Computed values

## polar orthorhombic (Pca21) Hf0.5Zr0.5O2 with Gd on 6.25% of the cation sites and compensating vacancies on 1.56% of the O sites, clamped to the polar phase's (001) plane at +1% biaxial strain, in its own lowest orientation, one quasi-random Hf15Zr15Gd2O63 cell
r2SCAN+rVV10 results
effective coordination number of O: 3.4
mean bond distance of O to its bonded neighbours: 2.144 Å